Simulation summary

When C40 NbSi2 is calculated with PBEsol, the density of states N(E) averaged over approximately E_F ± 0.4 eV is 0.320 states/eV per atom. We ran LAK on N substituting for C in ordered Si1.5Ge0.5C in I-4m2, tetragonal (10% N) and found that its density of states N(E) averaged over approximately E_F ± 0.4 eV is 0.210 states/eV per atom. We ran PBE on Sb substituting for Si (10-fold site) in Ta5Si3 in Fmmm, orthorhombic (1 in 12) and found that its density of states N(E) averaged over approximately E_F ± 0.4 eV is 0.385 states/eV per atom. We ran revTPSS on Zr8SiCN6 in C2/m and found that its density of states N(E) averaged over approximately E_F ± 0.4 eV is 0.325 states/eV per atom. We ran r2SCAN+rVV10 on Fe substituting for Mo (site 1 of 2) in Mo2V2SeTe7 in P3m1, trigonal (16.7% Fe) and found that its density of states N(E) averaged over approximately E_F ± 0.4 eV is 0.315 states/eV per atom, its spin polarisation of the electronic states near the Fermi level is 54.59 %, its total magnetization of the cell is 7.976 Bohr magnetons and its largest on-site spin moment is 2.333 Bohr magnetons. We ran revTPSS on W substituting for Nb (next to 3 C and 3 N) in Ti3Nb2C2N3 in R3m, rhombohedral (25% W) and found that its density of states N(E) averaged over approximately E_F ± 0.4 eV is 0.386 states/eV per atom. We ran PBE on FeNi5Ga2N2 in I4/mmm, tetragonal and found that its density of states N(E) averaged over approximately E_F ± 0.4 eV is 0.497 states/eV per atom, its spin polarisation of the electronic states near the Fermi level is -6.03 % and its largest on-site spin moment is 2.018 Bohr magnetons. We ran vdW-DF on Te substituting for Se in NbWS2Se2 in P-6m2, hexagonal (1 in 8) (remark: doubtful) and found that its density of states N(E) averaged over approximately E_F ± 0.4 eV is 0.436 states/eV per atom. We ran rVV10 on NbMoS3 in P21/m, monoclinic and found that its density of states N(E) averaged over approximately E_F ± 0.4 eV is 0.392 states/eV per atom. When a neutral vacant W site (next to 4 Ta and 4 W) in D03 TaW3 (32-atom cell) is calculated with PBE, the density of states N(E) averaged over approximately E_F ± 0.4 eV is 0.524 states/eV per atom. When Ga substituting for Au (13-fold site) in Au5Cd8 in I-43m, cubic (1 in 10) is calculated with PBE (remark: doubtful), the density of states N(E) averaged over approximately E_F ± 0.4 eV is 0.210 states/eV per atom. When a neutral Hf vacancy (site 2 of 2) in Hf4TiN5 in R-3m (30-atom cell) is calculated with revPBE, the density of states N(E) averaged over approximately E_F ± 0.4 eV is 0.250 states/eV per atom. We ran PBE+D3(BJ) on Ba4As3 in I-43d, cubic and found that its density of states N(E) averaged over approximately E_F ± 0.4 eV is 0.650 states/eV per atom. When a neutral vacant Pt site in FeCo6Pt in P4/mmm, tetragonal (32-atom cell) is calculated with PBEsol, the density of states N(E) averaged over approximately E_F ± 0.4 eV is 1.215 states/eV per atom, the spin polarisation of the electronic states near the Fermi level is -56.32 %, the total magnetization of the cell is 50.8 Bohr magnetons and the largest on-site spin moment is 2.576 Bohr magnetons. When N substituting for C (site 3 of 3) in NbSi5C3Ge3 in P3m1, trigonal (16.7% N) is calculated with PBE, the density of states N(E) averaged over approximately E_F ± 0.4 eV is 0.308 states/eV per atom. When a neutral vacant Be site (site 2 of 3) in Be3Cu in C2/m, monoclinic (24-atom cell) is calculated with PBE+D3(BJ), the density of states N(E) averaged over approximately E_F ± 0.4 eV is 0.164 states/eV per atom. We ran r²SCAN on Pd4ZrSi in P-6, hexagonal and found that its density of states N(E) averaged over approximately E_F ± 0.4 eV is 0.382 states/eV per atom. When a neutral Cu interstitial defect in In5AlN2Sb4 in Pm, monoclinic (24-atom cell) is calculated with r²SCAN, the density of states N(E) averaged over approximately E_F ± 0.4 eV is 0.168 states/eV per atom. We ran optB88-vdW on a neutral vacant N site in ZrN in P63/mmc, hexagonal (36-atom cell) and found that its density of states N(E) averaged over approximately E_F ± 0.4 eV is 0.307 states/eV per atom. We ran AM05 on Nb2CAs MAX phase and found that its density of states N(E) averaged over approximately E_F ± 0.4 eV is 0.359 states/eV per atom. We ran PBE on Ta substituting for Re in cubic ReO3 (1 in 8) (remark: doubtful: the k-mesh, or the interpolation on it, may be too coarse) and found that its density of states N(E) averaged over approximately E_F ± 0.4 eV is 0.237 states/eV per atom. We ran PBEsol on Li2AgSn in Fm-3m, cubic (remark: doubtful) and found that its density of states N(E) averaged over approximately E_F ± 0.4 eV is 0.275 states/eV per atom. When a neutral Sc-on-As antisite in rock-salt ScAs in Fm-3m (32-atom cell) is calculated with LDA, the density of states N(E) averaged over approximately E_F ± 0.4 eV is 0.342 states/eV per atom. We ran r2SCAN+rVV10 on ordered PtSe1.75Te0.25 in Cm, monoclinic (remark: doubtful: it relaxed to a cell whose proportions differ from the given one's by over 8%) and found that its density of states N(E) averaged over approximately E_F ± 0.4 eV is 0.203 states/eV per atom.